- O1 P1 Y1 in Pnma: DFT-r2SCAN heat of formation -2.50 eV/atom
- Cs2MoO2S2 in P21/c: r2SCAN+rVV10 heat of formation -1.76 eV/atom
- Al3 Ga1 Ni1 Y1 in Cmcm: DFT-r2SCAN heat of formation -0.60 eV/atom
- Ge1 La2 Mn2 Si1 in P4mm: DFT-r2SCAN heat of formation -0.64 eV/atom
- Na3TiCl7 in Cm: r2SCAN+rVV10 heat of formation -1.97 eV/atom
- BaAuAs2 in Cmcm: r2SCAN+rVV10 heat of formation -0.77 eV/atom
- Cs3 Mn4 O36 P12 in Cm: r2SCAN+U heat of formation -2.45 eV/atom
- Zr6B2CS3 in C2/m: DFT-r2SCAN heat of formation -1.40 eV/atom
- Ce1 Rb2 S6 Y2 in C2/m: r2SCAN+rVV10 heat of formation -2.13 eV/atom
- Au2 Ba3 Pd7 in R-3m: DFT-r2SCAN heat of formation -0.60 eV/atom
- La1 Zn7 in Immm: DFT-r2SCAN heat of formation -0.27 eV/atom
- ScMgSn3 in Pbcm: DFT-r2SCAN heat of formation -0.29 eV/atom
- Cu1 Ni1 Pt2 in R-3m: DFT-r2SCAN heat of formation -0.13 eV/atom
- La6 N5 O1 in C2/m: DFT-r2SCAN heat of formation -1.83 eV/atom
- cadmium metasilicate (CdSiO3) in P21/c: DFT-r2SCAN heat of formation -2.37 eV/atom [measured: formation enthalpy -1189 kJ/mol (monoclinic, 298 K)]
- body-centered cubic potassium: DFT-r2SCAN heat of formation 0.00 eV/atom
- Ce1 H5 Mn1 in Cmcm: DFT-r2SCAN heat of formation -0.38 eV/atom
- Au2 Ga2 La1 Mg1 in P-3m1: DFT-r2SCAN heat of formation -0.71 eV/atom
- K2(O2)F2 in P21/c: DFT-r2SCAN heat of formation -1.91 eV/atom
- Nb2CrMn in P4/mmm: DFT-r2SCAN heat of formation 0.09 eV/atom
- Nb3ZnN in Cmcm: DFT-r2SCAN heat of formation -0.67 eV/atom
- Au2 Ga3 In1 in P-1: DFT-r2SCAN heat of formation -0.15 eV/atom
- Bi1 Cl6 In1 Na2 in R3: r2SCAN+rVV10 heat of formation -1.53 eV/atom
- As3 Cs1 Hg2 Mg2 in P-4m2: r2SCAN+rVV10 heat of formation -0.47 eV/atom
- I8 Li2 Mn3 in R-3m: r2SCAN+U+rVV10 heat of formation -0.96 eV/atom
- Bi1 Cu1 Pd14 in Amm2: DFT-r2SCAN heat of formation -0.05 eV/atom
- BaCaAg4In2 in R-3m: DFT-r2SCAN heat of formation -0.29 eV/atom
- Mg1 Ru1 Y4 Zn2 in R-3m: DFT-r2SCAN heat of formation -0.33 eV/atom
- Ir1 Mg2 Pt1 in P4/mmm: DFT-r2SCAN heat of formation -0.63 eV/atom
- Gd2RhAl3 in P63/mmc: DFT-r2SCAN heat of formation -0.74 eV/atom
- Ce1 La1 Na2 Se4 in P2/m: r2SCAN+rVV10 heat of formation -1.98 eV/atom
- K2 Li1 Np1 S4 in P2/m: DFT-r2SCAN heat of formation -1.55 eV/atom